Relaxed structures from a DFT study of these cases:
- an Al vacancy with added 2 H near the interface of amorphous Al2O3 on amorphous InGaZnO4
- an Al vacancy near the interface of amorphous Al2O3 on amorphous InGaZnO4

They can include metastable forms and reference structures, such as a clean host or a free molecule. Learned potentials proposed many of the starting structures, and made any amorphous part.

A periodic cell (Al51Ga20H2In20O158Zn20, charge +2, net moment 1 μB), relaxed in r2SCAN:
271
Lattice="11 0 0 0 11 0 0 0 25.6374" pbc="T T T"
Ga 8.28 3.755 0.066
O 7.605 9.434 0.198
O 0.327 10 0.258
In 2.587 3.991 0.444
O 5.769 7.18 0.622
Zn 3.474 0.603 0.712
Zn 6.73 10.988 0.824
In 3.653 7.558 1.045
Ga 5.71 5.303 1.085
O 9.04 5.265 1.123
O 1.482 7.801 1.146
In 9.458 9.158 1.061
O 5.827 3.215 1.171
In 0.071 6.226 1.238
O 3.862 5.419 1.295
Zn 0.034 3.029 1.507
O 9.077 3.074 1.618
O 3.382 9.872 1.608
O 0.23 1.111 1.654
O 3.018 2.263 1.653
Zn 1.506 9.694 1.846
O 0.941 4.537 2.225
O 5.782 0.308 2.462
O 9.67 7.561 2.537
O 8.772 10.647 2.452
Ga 5.864 2.155 2.598
O 6.431 5.574 2.861
Zn 8.465 5.878 3.001
Ga 10.361 0.354 3.065
O 4.341 7.743 3.072
Ga 2.876 2.087 3.461
O 0.402 9.794 3.476
In 4.269 9.918 3.534
Zn 8.918 2.939 3.579
O 1.07 6.77 3.697
O 7.257 2.094 3.784
O 4.645 2.72 3.899
Zn 5.016 4.74 3.984
Ga 1.361 4.924 4.006
Ga 10.749 8.032 3.982
O 2.898 0.414 4.173
Zn 2.901 7.167 4.24
In 7.387 10.94 4.167
O 9.408 4.626 4.269
In 6.053 7.365 4.303
O 1.682 3.068 4.403
O 10.143 1.523 4.467
O 6.026 9.422 4.522
O 3.239 5.245 4.582
O 7.959 6.943 4.991
Zn 1.599 10.224 5.045
O 2.969 8.873 5.124
Ga 5.73 2.473 5.533
O 6.215 4.27 5.531
O 8.812 10.093 5.461
Zn 0.186 2.993 5.684
O 10.691 8.181 5.782
O 6.615 0.951 5.945
O 0.89 4.966 5.932
In 8.322 5.044 5.972
O 5.083 6.855 6.129
In 2.833 4.123 6.417
In 9.806 0.586 6.459
O 4.167 2.394 6.604
In 8.701 8.285 6.606
O 0.845 10.786 6.749
Zn 0.317 6.591 6.76
In 3.899 8.325 6.937
O 9.775 2.663 7.024
Zn 2.775 0.958 7.09
O 1.55 2.569 7.189
O 4.178 10.424 7.315
Zn 5.704 5.429 7.354
O 9.426 6.349 7.376
O 1.776 7.726 7.61
In 6.369 10.863 7.673
O 7.481 4.458 7.795
O 7.079 8.865 7.808
Ga 0.822 9.322 7.915
O 8.47 0.447 8.107
O 4.054 4.558 8.091
In 8.123 2.581 8.487
O 6.111 1.903 8.634
Ga 4.439 2.723 8.558
O 10.139 9.05 8.668
In 0.292 3.071 8.787
Zn 8.579 5.579 9.017
O 3.355 1.19 9.101
O 4.234 8.341 9.053
O 5.998 6.144 9.236
Ga 3.902 10.232 9.231
O 1.977 9.792 9.354
O 10.958 1.183 9.611
O 9.495 3.86 9.637
Zn 2.269 7.63 9.577
In 6.37 8.172 9.655
O 5.713 10.429 9.846
In 9.389 10.903 9.93
O 1.759 3.866 10.025
Zn 1.68 0.568 10.083
Ga 4.695 5.286 10.202
O 0.517 6.879 10.322
O 8.368 7.08 10.274
Ga 10.041 7.925 10.267
O 4.606 3.417 10.381
O 8.098 1.518 10.541
Zn 6.14 1.332 10.564
O 3.222 6.395 10.727
Ga 2.986 2.991 11.216
O 9.871 9.447 11.334
In 1.277 5.297 11.532
In 9.254 2.85 11.599
O 2.31 1.361 11.698
O 3.475 9.341 11.759
O 5.456 5.874 11.922
Zn 7.476 6.121 11.89
Ga 4.314 7.493 11.878
O 5.985 8.459 11.907
O 5.179 1.242 12.212
O 0.109 3.315 12.27
Zn 5.118 10.32 12.261
O 8.194 4.438 12.433
O 2.854 4.214 12.576
O 10.188 0.82 12.691
Ga 0.938 1.471 12.883
Ga 10.597 9.895 13.019
O 0.723 8.302 13.195
O 8.107 7.412 13.293
Ga 2.438 9.074 13.265
Zn 4.364 4.994 13.428
O 0.371 5.536 13.409
O 3.493 7.355 13.495
O 7.648 2.023 13.737
Ga 5.791 2.056 13.703
Ga 6.627 8.353 13.773
O 1.341 10.686 13.775
Al 7.768 3.842 14.036
Al 0.093 3.905 14.044
O 5.888 3.889 14.021
H 8.752 7.196 14.027
O 6.136 10.094 14.066
O 0.993 2.401 14.396
Al 0.482 6.964 14.378
O 9.527 10.031 14.506
O 9.452 3.439 14.706
In 9.235 1.102 14.799
O 3.03 9.223 15.085
O 10.008 7.298 15.174
Al 3.496 7.446 15.33
O 5.927 7.443 15.281
O 5.174 1.432 15.376
O 7.567 5.057 15.439
O 4.074 5.673 15.408
O 1.831 6.687 15.479
Al 1.79 10.387 15.58
Al 6.008 10.88 15.64
Al 9.85 8.867 15.806
O 2.97 3.378 15.906
O 0.543 4.246 15.923
Al 2.307 5.03 16.042
Al 5.769 5.643 15.963
Al 1.357 2.462 16.129
O 7.666 0.301 16.214
O 2.148 0.895 16.335
O 0.399 9.572 16.393
H 7.997 9.874 16.435
Al 4.468 2.701 16.497
Al 9.763 3.563 16.546
O 8.185 8.871 16.458
O 10.493 1.853 16.564
O 8.54 5.064 16.577
O 5.492 9.638 16.787
O 5.588 4.034 16.916
Al 6.608 8.145 16.937
O 8.014 2.728 17.219
O 3.783 7.617 17.23
O 6.533 6.362 17.459
Al 7.197 4.214 17.612
Al 7.787 1.107 17.805
O 2.249 5.244 17.813
Al 4.141 9.233 17.835
O 2.653 10.056 17.8
O 4.167 1.801 17.973
O 1.452 2.571 18.057
Al 0.892 9.495 18.137
Al 2.522 0.921 18.187
O 10.219 3.701 18.378
Al 2.685 6.828 18.376
Al 10.793 1.788 18.547
O 1.245 7.788 18.571
O 6.394 0.465 18.682
O 6.829 8.448 18.744
O 0.792 0.202 18.809
O 9.237 0.819 18.766
Al 1.18 4.229 18.824
O 10.194 9.066 18.781
Al 7.239 6.71 19.103
O 9.015 6.624 19.155
O 7.513 4.617 19.309
Al 10.65 7.396 19.414
Al 4.984 1.391 19.519
Al 9.422 4.899 19.518
O 4.569 9.257 19.609
O 0.216 5.557 19.684
Al 9.445 10.334 19.718
Al 6.372 9.896 19.814
O 3.572 6.644 19.889
O 3.241 0.745 19.976
O 2.192 4.039 20.312
O 0.41 1.999 20.39
O 5.898 2.733 20.441
O 6.043 6.317 20.369
O 7.956 10.206 20.568
Al 0.951 0.245 20.694
Al 4.91 7.693 20.717
Al 6.11 4.559 20.791
O 1.926 9.684 20.82
O 5.527 0.257 20.947
Al 3.017 5.423 21.043
Al 3.662 10.243 21.026
O 10.912 7.572 21.148
O 10.385 10.516 21.14
O 9.527 4.622 21.222
Al 1.401 2.94 21.477
O 6.254 8.695 21.455
Al 6.495 1.584 21.747
O 4.433 4.566 21.706
Al 0.09 5.742 21.719
Al 1.529 8.173 21.783
O 3.679 8.367 21.922
O 1.875 6.365 21.981
Al 7.627 9.513 22.155
O 8.163 2.113 22.261
Al 8.629 3.834 22.448
O 7.065 4.68 22.35
O 1.019 0.52 22.512
O 2.772 2.4 22.498
O 0.637 4.064 22.54
O 3.828 10.847 22.831
Al 4.185 3.314 22.93
Al 10.626 10.264 22.878
O 9.105 9.046 23.009
O 7.068 -0.001 23.14
O 5.566 2.199 23.152
Al 2.478 0.853 23.323
O 10.288 6.026 23.314
O 0.787 8.913 23.32
O 5.076 6.536 23.537
Al 4.17 7.993 23.576
Al 6.576 5.752 23.679
Al 8.371 1.192 23.805
Al 9.439 7.449 23.79
Al 5.332 10.844 23.772
O 9.268 3.777 24.109
O 7.689 7.096 24.131
O 9.94 0.462 24.174
Al 0.039 4.304 24.176
O 5.424 9.131 24.236
O 4.113 3.462 24.686
O 2.876 8.112 24.739
O 2.105 0.675 24.988
Al 1.095 8.466 25.045
Al 5.699 2.576 25.075
O 6.678 4.648 25.104
Al 6.626 8.162 25.122
O 7.513 1.976 25.153
O 0.453 2.746 25.214
O 5.203 0.758 25.314
O 1.089 5.256 25.261
O 10.298 7.726 25.334
Al 0.374 0.884 25.443

A periodic cell (Al51Ga20H2In20O158Zn20, charge +2, net moment 1 μB), relaxed in r2SCAN:
271
Lattice="11 0 0 0 11 0 0 0 25.6374" pbc="T T T"
O 7.559 9.493 0.242
O 0.262 9.914 0.259
Ga 8.268 3.747 0.352
In 2.543 3.951 0.56
O 5.674 7.17 0.647
Zn 6.933 0.265 0.704
Zn 3.517 0.547 0.689
Ga 5.67 5.296 1.112
O 8.947 5.327 1.107
In 3.556 7.516 1.096
O 1.378 7.723 1.15
In 9.398 9.095 1.077
O 5.838 3.235 1.192
In 10.936 6.142 1.206
O 3.819 5.388 1.352
O 9.068 2.647 1.621
O 3.34 9.819 1.612
O 3.083 2.194 1.676
Zn 10.974 2.877 1.684
O 0.409 0.957 1.767
Zn 1.462 9.65 1.857
O 0.922 4.46 2.206
O 5.836 0.301 2.38
O 9.644 7.544 2.546
O 8.79 10.613 2.469
Ga 5.788 2.132 2.595
O 6.384 5.549 2.89
Zn 8.44 5.824 2.967
Ga 10.368 0.289 3.113
O 4.305 7.696 3.096
Ga 2.847 2.017 3.473
Zn 8.861 2.873 3.525
O 0.407 9.725 3.516
In 4.269 9.877 3.509
O 1.049 6.704 3.713
O 7.146 2.137 3.855
O 4.595 2.706 3.917
Zn 4.976 4.71 3.998
Ga 1.329 4.867 4.003
Ga 10.741 7.979 3.979
In 7.374 10.924 4.128
O 2.921 0.365 4.216
O 9.399 4.555 4.235
Zn 2.871 7.118 4.266
In 6.045 7.329 4.302
O 1.633 3.009 4.377
O 10.11 1.476 4.494
O 6.027 9.388 4.474
O 3.204 5.195 4.603
O 7.955 6.891 4.98
O 2.966 8.825 5.129
Zn 1.602 10.172 5.066
O 8.796 10.059 5.436
Ga 5.748 2.43 5.5
O 6.186 4.259 5.578
Zn 0.166 2.931 5.679
O 10.683 8.132 5.779
O 6.601 0.889 5.934
O 0.867 4.91 5.942
In 8.371 5.008 5.95
O 5.074 6.808 6.133
In 2.818 4.081 6.428
In 9.789 0.533 6.468
O 4.18 2.374 6.602
In 8.698 8.248 6.566
Zn 0.334 6.559 6.759
O 0.832 10.749 6.755
In 3.893 8.298 6.931
O 9.771 2.626 7.038
Zn 2.787 0.92 7.08
O 1.551 2.523 7.183
Zn 5.73 5.357 7.313
O 4.15 10.396 7.314
O 9.439 6.309 7.364
O 1.766 7.703 7.615
O 7.054 8.81 7.721
In 6.364 10.826 7.655
O 7.511 4.447 7.777
Ga 0.823 9.304 7.937
O 8.465 0.405 8.119
O 4.059 4.533 8.099
In 8.135 2.548 8.494
Ga 4.447 2.678 8.545
O 6.13 1.902 8.617
O 10.136 9.036 8.671
In 0.292 3.039 8.783
Zn 8.619 5.551 9.016
O 4.231 8.307 9.024
O 3.357 1.165 9.103
O 5.987 6.077 9.173
Ga 3.911 10.2 9.248
O 1.983 9.758 9.383
O 10.982 1.149 9.593
O 9.495 3.839 9.633
Zn 2.278 7.612 9.576
In 6.386 8.133 9.563
O 5.741 10.429 9.749
In 9.4 10.899 9.948
O 1.751 3.881 10.005
Zn 1.696 0.539 10.1
Ga 4.651 5.246 10.135
O 8.395 7.053 10.24
O 0.523 6.872 10.319
Ga 10.048 7.922 10.261
O 4.607 3.377 10.369
Zn 6.145 1.278 10.532
O 8.115 1.52 10.541
O 3.24 6.39 10.716
Ga 2.972 2.995 11.171
O 9.907 9.443 11.34
In 1.262 5.304 11.533
In 9.211 2.886 11.633
O 6.077 8.338 11.639
O 2.307 1.388 11.695
O 3.601 9.375 11.748
Ga 4.399 7.494 11.841
O 5.461 5.793 11.867
Zn 7.431 6.264 11.914
O 5.29 1.094 12.215
O 0.079 3.394 12.265
Zn 5.379 10.14 12.304
O 8.22 4.557 12.428
O 2.896 4.232 12.535
O 10.231 0.839 12.703
Ga 0.964 1.495 12.909
Ga 10.661 9.893 13.018
O 0.824 8.336 13.168
Ga 2.539 9.113 13.232
Zn 4.409 4.986 13.401
O 8.172 7.398 13.363
O 0.492 5.581 13.467
O 3.558 7.36 13.451
Ga 5.874 2.024 13.643
O 7.74 2.09 13.632
O 1.385 10.725 13.766
O 5.919 3.868 13.976
Al 7.799 3.909 14.01
Al 0.098 3.966 14.046
H 8.927 7.128 13.963
O 6.291 10.051 14.103
O 1.058 2.509 14.367
Al 0.615 7.038 14.407
Ga 7.16 8.47 14.407
O 9.496 9.999 14.435
O 9.475 3.507 14.708
In 9.249 1.087 14.774
O 3.098 9.255 15.056
O 10.133 7.353 15.178
O 5.25 1.441 15.328
Al 3.668 7.489 15.286
O 5.793 7.474 15.348
O 7.58 5.123 15.425
O 4.113 5.656 15.363
O 1.952 6.754 15.511
Al 1.846 10.418 15.559
Al 6.124 10.907 15.662
Al 9.78 8.903 15.81
O 3.011 3.407 15.885
O 0.578 4.269 16.023
Al 2.396 5.076 16.031
Al 5.771 5.69 15.988
Al 1.387 2.504 16.111
O 8.024 8.638 16.127
O 7.745 0.402 16.164
O 2.185 0.947 16.295
O 0.388 9.648 16.333
Al 4.525 2.722 16.427
O 10.526 1.85 16.507
Al 9.768 3.541 16.543
O 8.585 5.13 16.544
O 5.509 9.717 16.818
O 5.628 4.061 16.884
Al 6.562 8.183 16.994
O 8.061 2.79 17.226
O 3.882 7.654 17.262
O 6.535 6.375 17.492
Al 7.238 4.288 17.552
O 2.675 10.126 17.724
Al 7.852 1.133 17.756
O 2.37 5.274 17.815
Al 4.149 9.296 17.832
O 4.234 1.856 17.921
Al 0.918 9.565 18.045
Al 2.573 0.998 18.148
O 1.484 2.601 18.057
O 10.222 3.546 18.42
Al 2.73 6.884 18.353
Al 10.828 1.77 18.56
Al 1.042 4.344 18.58
O 1.351 7.923 18.557
O 6.452 0.524 18.651
O 9.276 0.792 18.738
O 10.168 9.047 18.657
O 0.821 0.201 18.808
O 10.843 5.778 18.775
O 6.812 8.466 18.758
O 7.67 4.817 19.181
Al 7.119 6.702 19.168
Al 10.752 7.459 19.306
Al 9.448 4.874 19.417
Al 5.07 1.494 19.471
O 4.55 9.312 19.626
Al 9.436 10.302 19.675
O 8.839 6.937 19.808
Al 6.365 9.958 19.79
O 3.279 0.866 19.907
O 3.434 6.721 19.968
O 1.704 4.353 20.342
O 0.389 1.938 20.412
O 5.961 2.835 20.445
O 5.899 6.289 20.377
O 7.953 10.209 20.547
Al 0.936 0.211 20.703
H 8.854 7.119 20.758
Al 4.829 7.744 20.767
O 5.529 0.354 20.882
O 2.017 9.747 20.857
Al 5.958 4.587 20.97
O 0.141 7.384 21.025
Al 3.715 10.443 20.959
O 9.797 4.602 21.075
Al 2.87 5.493 21.092
O 10.411 10.371 21.095
Al 1.236 3.007 21.467
O 6.207 8.725 21.458
O 4.256 4.54 21.681
Al 6.547 1.644 21.843
Al 1.655 8.189 21.821
Al 0.109 5.738 21.955
O 3.607 8.281 22.011
Al 7.546 9.624 22.164
O 8.207 2.337 22.289
O 7.135 4.859 22.341
O 1.854 6.313 22.268
O 0.955 0.489 22.521
O 2.643 2.437 22.473
Al 8.797 4.164 22.481
O 0.515 4.01 22.714
O 3.834 10.928 22.771
Al 10.579 10.255 22.881
O 6.926 0.101 23.028
Al 4.051 3.344 22.979
O 9.026 9.066 22.989
O 5.56 2.428 23.131
O 9.732 5.971 23.094
Al 2.426 0.843 23.303
O 0.734 8.869 23.292
O 4.991 6.428 23.553
Al 4.121 7.904 23.646
Al 6.544 5.777 23.765
Al 9.246 7.478 23.816
Al 5.299 10.821 23.779
Al 8.676 1.709 23.901
O 9.971 0.523 24.204
O 9.306 3.537 24.217
O 7.548 7.176 24.229
O 5.336 9.114 24.267
Al 0.096 3.914 24.389
O 4.006 3.458 24.731
O 2.807 8.051 24.776
O 2.122 0.528 24.968
Al 5.683 2.652 25.043
Al 1.026 8.4 25.036
O 6.666 4.603 25.114
O 7.475 1.961 25.198
Al 6.537 8.24 25.239
O 5.172 0.819 25.251
O 0.965 5.151 25.255
O 10.25 7.669 25.258
O 0.565 2.561 25.386
Al 0.426 0.736 25.534

A periodic cell (Al51Ga20H2In20O158Zn20, charge +2, net moment 1 μB), relaxed in r2SCAN:
271
Lattice="11 0 0 0 11 0 0 0 25.6374" pbc="T T T"
O 7.588 9.49 0.245
O 0.28 9.918 0.235
Ga 8.253 3.727 0.366
In 2.558 3.96 0.545
O 5.668 7.161 0.567
Zn 6.925 0.254 0.694
Zn 3.558 0.552 0.697
Ga 5.692 5.306 1.092
O 8.956 5.316 1.063
In 3.575 7.527 1.086
O 1.401 7.723 1.113
In 9.427 9.103 1.098
O 5.92 3.245 1.184
In 10.951 6.141 1.173
O 3.841 5.395 1.329
O 9.077 2.641 1.63
O 3.366 9.811 1.587
O 3.126 2.213 1.652
Zn 10.981 2.882 1.69
O 0.417 0.96 1.767
Zn 1.491 9.654 1.83
O 0.939 4.472 2.171
O 5.808 0.305 2.324
O 9.697 7.516 2.523
O 8.831 10.575 2.541
Ga 5.825 2.121 2.583
O 6.432 5.589 2.847
Zn 8.473 5.802 2.939
Ga 10.409 0.295 3.149
O 4.387 7.725 3.069
Ga 2.908 2.038 3.455
O 0.45 9.717 3.483
In 4.335 9.906 3.475
Zn 8.891 2.852 3.551
O 1.148 6.718 3.669
O 7.182 2.075 3.841
O 4.651 2.715 3.902
Ga 10.81 7.954 3.948
Zn 5.057 4.725 3.99
Ga 1.391 4.882 3.966
O 2.973 0.383 4.193
O 9.406 4.556 4.22
In 7.476 10.945 4.244
O 1.657 3.018 4.312
Zn 2.966 7.129 4.269
In 6.122 7.373 4.293
O 10.126 1.463 4.537
O 6.088 9.442 4.478
O 3.266 5.197 4.563
O 8.016 6.944 4.99
Zn 1.648 10.17 5.014
O 3.041 8.853 5.1
Ga 5.826 2.456 5.505
O 6.261 4.272 5.521
Zn 0.189 2.914 5.62
O 8.855 10.12 5.611
O 10.763 8.137 5.733
O 0.913 4.913 5.895
In 8.371 5.038 5.934
O 6.761 0.987 6.045
O 5.12 6.833 6.093
In 2.874 4.104 6.388
O 4.238 2.4 6.57
In 8.799 8.266 6.633
In 9.865 0.539 6.689
Zn 0.402 6.567 6.717
O 0.938 10.777 6.716
In 3.998 8.351 6.898
Zn 2.857 0.942 6.988
O 1.603 2.542 7.112
O 9.807 2.651 7.056
Zn 5.732 5.409 7.331
O 9.505 6.304 7.34
O 4.27 10.451 7.271
O 1.876 7.696 7.574
In 6.492 10.877 7.749
O 7.522 4.469 7.769
O 7.106 8.843 7.779
Ga 0.923 9.294 7.843
O 4.073 4.546 8.089
O 8.526 0.468 8.378
O 10.211 8.961 8.438
In 8.138 2.625 8.522
Ga 4.457 2.722 8.534
O 6.13 1.951 8.667
In 0.332 3.094 8.676
O 3.376 1.209 9.049
Zn 8.584 5.618 8.962
O 4.287 8.381 9.006
O 6.04 6.119 9.226
Ga 3.966 10.284 9.169
O 2.044 9.807 9.31
O 0.015 1.159 9.407
O 9.606 3.969 9.595
Zn 2.387 7.724 9.554
In 6.385 8.177 9.61
O 5.738 10.492 9.846
Zn 1.714 0.596 9.988
O 1.705 3.889 10.019
Ga 10.05 8.006 10.023
Ga 4.754 5.272 10.202
O 8.432 7.096 10.216
In 9.423 0.304 10.379
O 4.574 3.406 10.417
O 0.599 7.096 10.383
Zn 6.108 1.42 10.595
O 8.051 1.895 10.655
O 3.284 6.406 10.681
Ga 2.92 3.059 11.209
O 9.838 9.453 11.234
In 1.38 5.464 11.414
O 2.261 1.419 11.638
In 9.378 3.277 11.582
O 6.047 8.351 11.733
O 3.488 9.277 11.84
Zn 7.453 6.373 11.904
Ga 4.368 7.473 11.926
O 5.468 5.823 11.958
O 5.2 1.089 12.251
O 10.217 1.279 12.339
Zn 5.271 10.148 12.265
O 0.02 4.228 12.442
O 2.774 4.282 12.588
O 8.142 4.646 12.556
Ga 1.024 1.206 12.921
Ga 9.883 8.899 12.986
O 8.46 7.663 13.202
Ga 2.329 8.989 13.255
Zn 4.388 4.905 13.377
O 3.36 7.244 13.443
O 0.558 8.124 13.406
Ga 5.834 1.901 13.713
O 7.674 2.001 13.73
H 9.638 6.067 13.833
O 1.48 10.659 13.798
O 5.836 3.752 14.047
Al 7.692 3.815 14.036
O 6.334 10.013 14.066
Al 10.976 4.061 14.214
Ga 7.08 8.331 14.213
O 0.746 2.359 14.293
O 9.51 10.123 14.303
O 10.405 5.824 14.377
In 9.466 1.204 14.476
O 9.38 3.396 14.784
Al 0.403 7.162 14.912
O 2.929 9.086 15.103
O 5.754 7.34 15.192
Al 3.586 7.378 15.258
O 7.556 5.082 15.413
O 4.071 5.574 15.373
O 5.409 1.3 15.455
O 1.891 6.594 15.541
Al 1.854 10.407 15.563
Al 6.311 10.757 15.672
O 3.031 3.26 15.794
O 0.692 4.201 15.92
Al 5.747 5.569 15.933
O 7.901 8.509 15.948
Al 2.448 4.936 16.027
Al 9.39 9.504 15.988
Al 1.337 2.439 16.052
O 10.372 7.992 16.063
O 8.066 0.029 16.29
O 2.194 0.931 16.289
Al 4.532 2.589 16.422
O 0.27 9.943 16.394
O 10.522 1.803 16.546
Al 9.579 3.345 16.616
O 8.479 4.978 16.587
O 5.492 9.619 16.745
O 5.583 3.971 16.879
Al 6.485 8.072 16.897
O 7.946 2.624 17.218
O 3.877 7.598 17.223
O 6.455 6.311 17.436
Al 7.149 4.138 17.607
O 2.66 10.093 17.695
Al 7.896 0.982 17.796
O 2.402 5.197 17.807
Al 4.135 9.249 17.789
O 4.21 1.802 17.946
O 1.468 2.591 18.047
Al 0.904 9.571 18.07
Al 2.559 0.971 18.166
Al 2.726 6.832 18.32
O 10.145 3.506 18.398
O 1.338 7.888 18.453
O 6.436 0.423 18.595
Al 10.84 1.759 18.591
Al 1.063 4.309 18.596
O 10.866 5.722 18.739
O 6.822 8.412 18.665
O 10.182 9.066 18.703
O 0.845 0.206 18.827
O 9.298 0.782 18.814
Al 7.083 6.658 19.092
O 7.628 4.751 19.178
Al 10.756 7.423 19.231
Al 9.428 4.873 19.395
Al 5.062 1.418 19.478
O 4.551 9.255 19.579
O 8.835 6.859 19.7
Al 9.457 10.29 19.738
Al 6.366 9.872 19.758
O 3.267 0.801 19.929
O 3.41 6.705 19.95
O 1.71 4.333 20.342
O 5.882 6.249 20.317
O 0.401 1.938 20.422
O 5.967 2.782 20.409
O 7.95 10.145 20.524
H 8.847 7.07 20.645
Al 0.962 0.209 20.722
Al 4.829 7.697 20.747
O 1.983 9.7 20.811
O 5.548 0.294 20.855
Al 5.972 4.549 20.93
O 9.794 4.595 21.048
O 0.13 7.353 20.96
Al 3.704 10.348 20.971
Al 2.877 5.474 21.085
O 10.419 10.402 21.138
O 6.224 8.669 21.404
Al 1.249 2.998 21.482
O 4.266 4.509 21.643
Al 6.564 1.608 21.825
Al 1.627 8.171 21.792
Al 0.105 5.729 21.929
O 3.622 8.334 21.968
O 1.856 6.321 22.239
Al 7.538 9.589 22.154
O 8.219 2.322 22.268
O 7.14 4.849 22.301
O 0.997 0.47 22.529
O 2.654 2.438 22.48
Al 8.8 4.156 22.463
O 0.517 4.016 22.701
O 3.844 10.918 22.761
Al 10.59 10.258 22.908
O 6.931 0.08 22.993
Al 4.074 3.335 22.965
O 9.027 9.064 22.985
O 5.575 2.409 23.101
O 9.736 5.973 23.067
Al 2.457 0.846 23.317
O 0.729 8.846 23.27
O 5.001 6.451 23.421
Al 4.14 7.927 23.61
Al 6.538 5.782 23.721
Al 9.255 7.475 23.807
Al 5.312 10.832 23.763
Al 8.709 1.725 23.89
O 9.992 0.531 24.195
O 9.316 3.536 24.19
O 7.551 7.173 24.195
O 5.373 9.119 24.229
Al 0.1 3.918 24.381
O 4.035 3.468 24.714
O 2.83 8.062 24.74
O 2.148 0.542 24.979
Al 5.713 2.668 25.025
Al 1.044 8.394 25.018
O 6.654 4.598 25.061
O 5.19 0.832 25.224
O 7.497 1.958 25.177
O 0.986 5.16 25.22
O 10.258 7.673 25.247
Al 6.567 8.249 25.217
O 0.572 2.568 25.38
Al 0.45 0.746 25.544
